CaHOF (space group R3m), biaxially strained by +1.6% in the (0001) plane
functional: HSE06
softest optical mode frequency at q = 0 (negative if unstable): 223.9 cm^-1